[HSE06 hybrid DFT] C replacing Ga near the interface of Si₃N₄ on the polar GaN surfaces, Ga-face GaN(0001)/Si₃N₄, interface no. 1, 0.5 Å on the GaN side (remark: one site in one model; a metastable level; includes a wider rearrangement of the stack; this method missed its lab check): E(0/-1) − EV, with EV of GaN = 2.67 eV